First-principles data

Compound & Symmetry & Case & Theory & Remark & Result \\
\hline
O₂* → 2 O* on EtCp-precovered Ir(211) (1.6 EtCp/nm²) & - & simulation cell of 1.82 nm² in the surface plane & RPBE//rev-vdW-DF2 & no saddle was found on the path & energy of the proposed path's top above the separately adsorbed products 2.84 eV; energy of the proposed path's top relative to the gas-phase reactant -2.04 eV \\
alpha-quartz silica & P3₂21 & S_O–Zr_Si center, lowest formation energy configuration for each q & DFT (r2SCAN) & not checked against measurements & lowest principal value of the elastic dipole (positive if it expands the crystal) (charge 0) 2.7 eV; middle principal value of the elastic dipole (positive if it expands the crystal) (charge 0) 9.0 eV; highest principal value of the elastic dipole (positive if it expands the crystal) (charge 0) 17.3 eV \\
amorphous ternary oxide containing gallium and zinc in a mole ratio of 5 to 1 & - & O atom (bonded to 3 Ga; 2.61 Å from the defect) at an O vacancy with two H 2.7 and 4.2 Å away (charge +2; as one H on metal and a hydroxyl; the missing O was bonded to 3 Ga; the metals nearest to the vacant site are Ga at 2.0 Å, Ga at 2.1 Å, Ga at 2.4 Å, Ga at 2.8 Å and Ga at 3.4 Å) & DFT (r2SCAN) & such values missed their lab check; a learned potential made the glass & quadrupole coupling C_Q of ¹⁷O 4.62 MHz; field-gradient asymmetry η 0.58 \\
reaction Rh(EtCp)(chd)* → Rh(EtCp)* + chd* on Rh(211) precovered with 7.9 O per nm² & - & 1.78 nm² cell, chd: 1,3-cyclohexadiene & harmonic transition-state theory on RPBE//rev-vdW-DF2 & the layer rearranges into a higher form than its reference, and a lower one may exist; may be too fast, as any rise to the separated fragments isn't counted & log10 of the reaction probability per collision from the gas (300 °C, if the layer doesn't block it) -21.9 \\
(110) surface of silicon with every outermost atom terminated by a single fluorine atom & - & etch step (*Si)SiF3 + F2(g) → *SiF + SiF4(g) (F2 breaking the last Si-Si back bond; once the site has reacted with 2 F2), periodic slab with a lateral area of 1.25 nm² & HSE06-D3(BJ)//r2SCAN+rVV10 & its k-points omit Γ, so the gap may be too wide; may include the relief of strain in an etched pit & theoretical gap of the thin slab with its surface states (after the step, with any gaseous product gone) 2.45 eV; highest occupied level of the slab (after the step, with any gaseous product gone, relative to vacuum) -7.44 eV; lowest unoccupied level of the slab (after the step, with any gaseous product gone, relative to vacuum) -4.99 eV \\
HfO2 & Pca21 & Ta on Hf's site next to Y on Hf's site, charge +1, spin 1/2, about C1 symmetry, nucleus: O with 3 Hf at 2.05 to 2.28 Å, 2.38 Å from the atom with the most spin & hybrid DFT (HSE06) & the electron may be partly the host's own & net p spin on the atom (in its PAW sphere) 0.225 electrons \\
otherwise clean AlAs(110) & - & reaction C(CH3)3* → H* + CH2C(CH3)2(g) (β-hydride elimination; the group's β H atom goes to the Al atom that bore the alkyl) at two bonded surface atoms (Al-C(CH3)3 and bare As), 1.36 nm² cell & HSE06-D3(BJ)//r2SCAN+rVV10 & not checked against measurements & reaction energy (to the separated products) 1.30 eV; reaction energy (to the adsorbed products, before desorption) 0.87 eV; desorption energy of the gaseous product 0.43 eV \\
reconstructed bare β-Si₃N₄(0001) & - & one impact of a neutral 25 eV Br atom, normal incidence, aim offset 0.1 Å from the highest Si atom, miss distances 0.10 Å from Si 0.6 Å under the top and 1.66 Å from N at the top, slab 0 K, depth below the host's highest atom, negative above & r2SCAN molecular dynamics & one trajectory, not a mean & kinetic energy of the projectile (at 68.2 fs) 1.36 eV; kinetic energy of the projectile (at 106.8 fs) 0.73 eV; kinetic energy of the projectile (at 136.5 fs) 2.26 eV; kinetic energy of the projectile (at 164.2 fs) 2.09 eV; kinetic energy of the projectile (at 228.3 fs) 0.73 eV; kinetic energy of the projectile (at 269.9 fs) 0.65 eV \\
β-Ga2O3 & C2/m & N on O's site next to a vacancy of O, on the O site with 4 Ga neighbours at a mean 2.01 Å and the O site with 3 Ga neighbours at a mean 1.87 Å, net spin 1 μB at charge 0 and 0 μB at charge -1, in a metastable form at charge 0 & HSE06 + one-dimensional multiphonon theory & one charge is never the lowest (negative U); such values missed their lab check badly, and real capture can be far faster & direct multiphonon capture cross-section at 300 K (electron capture at charge 0) 3.3e-14 cm²; direct multiphonon capture cross-section at 150 K (electron capture at charge 0) 2.8e-14 cm²; direct multiphonon capture cross-section at 450 K (electron capture at charge 0) 3.7e-14 cm²; direct multiphonon capture coefficient at 300 K (electron capture at charge 0) 7.5e-07 cm³/s; activation energy of the capture cross-section near 300 K (electron capture at charge 0) 0.01 eV \\
amorphous ternary oxide containing indium and gallium in a mole ratio of 1 to 5 & - & O atom (bonded to 3 Ga; 3.04 Å from the defect) at an O vacancy holding one H (charge -1; as H on metal; the missing O was bonded to 1 In and 2 Ga; nearest metals Ga at 1.6 Å, In at 1.7 Å, Ga at 2.2 Å, Ga at 3.3 Å and In at 3.4 Å) & DFT (r2SCAN) & not checked against measurements; a learned potential made the glass; metals trap two of the electrons, and in HSE06 such forms are almost never as stable as charge +1; includes a lasting rearrangement of the glass; without the cell's charged background, about 0.2 eV higher per unit of positive charge; with the core hole its sign may differ & initial-state O 1s binding-energy shift (relative to its element's mean in the defect-free film) -0.34 eV; initial-state O 1s binding-energy shift (relative to the same atom without the defect) 0.01 eV \\
transition state of the gas-phase protolysis MoO2I2 + (CH3)3CNH2 → MoO2((CH3)3CNH)I + HI & - & singlet pathway & ωB97X-D3(BJ) & - & Mo-I distance (breaking bond) 4.14 Å; Mo-I Mayer bond order (breaking bond) 0.08; H-N distance (breaking bond) 1.34 Å; H-N Mayer bond order (breaking bond) 0.31; Mo-N distance (forming bond) 2.01 Å; Mo-N Mayer bond order (forming bond) 0.79 \\
alpha-alumina & R3̄c & N_O–Vac_O center, charge +3, C2 symmetry, local vibrational mode: the only one & RPBE at r2SCAN's lattice & its lab check passed, but had no case like this & harmonic wavenumber 1015 cm-1 \\
H* release from Mo((CH₃)₃CN)2(N(CH₃)₂)2* to form Mo((CH₃)₃CN)2(CH₃NCH₂)(N(CH₃)₂)* on Mo(321) bearing a coadsorbed Al layer of 5.4 atoms per nm² & - & simulation cell of 1.67 nm² in the surface plane & r2SCAN+rVV10//rev-vdW-DF2 & the same calculation in rev-vdW-DF2 missed its lab check on clean surfaces' barriers; the clean surface's value is doubtful & energy of the transition state less that on the clean surface, both relative to the gas 1.97 eV \\
P on Si's site near the interface of SiO2 on Si0.75Ge0.25(001) strained to Si & - & 4-coordinated site (all O) in amorphous SiO₂, 1.1 Å away from interface 1 & DFT (r2SCAN) & one site in one model; the same calculation in HSE06 missed its lab check & effective correlation energy U (charge 0) -1.45 eV \\
m-zirconia & - & Nb_Zr–Hᵢ center, charge +1, spin 1/2, about C1 symmetry, nucleus: Nb with 7 O at 2.05 to 2.21 Å and 1 H at 2.34 Å, part of the defect and with the most spin & r2SCAN on HSE06 geometries & transition-metal guests' couplings missed their lab check; much of the isotropic part may be the PAW potential's error; the PAW potential put a test molecule's isotropic part far off; the orbital term is left out, and may be large; in a test radical the isotropic part was over 25% off the all-electron value & isotropic ⁹³Nb hyperfine coupling a -276 MHz \\
wurtzite AlN & P63mc & Hf on Al's site next to a vacancy of N, charge 0, spin 1, about Cs symmetry & PBEsol on HSE06 geometries & - & net spin on all the Al atoms 0.86 electrons; net spin on all the Hf atoms 0.63 electrons; net spin on all the N atoms 0.51 electrons \\